Simulation summary

compound; case; method; remark; result
Hf impurity at the bcc Mo Σ7 (321)[-111] symmetric tilt GB; substituting on the most open Mo site, one solute atom per 0.93 nm²; r2SCAN meta-GGA; this method missed its lab check; segregation energy from a substitutional site in bulk Mo (negative if bound) -0.72 eV
Na-segregated Mo(001)/TiN(001) coincidence interface; one solute atom per 0.79 nm², matched at 8:9 surface cells, rotated by 45°, TiN strained by -0.7% and -0.7%; r2SCAN meta-GGA; "not checked against measurements; an idealized interface, with no sites tried inside the TiN"; segregation energy from a substitutional site in bulk Mo (negative if bound) (most stable site) -1.82 eV